DFT results

self-diffusion along the Σ9 (114)[1-10] symmetric tilt GB in fcc Au
functional: PBEsol
remark: the same calculation in r2SCAN missed its lab check
Au vacancy migration energy along [1-10]: 0.24 eV
Au vacancy migration energy along [22-1]: 0.51 eV
energy barrier for migration of gold self-interstitials parallel to [1-10]: 0.04 eV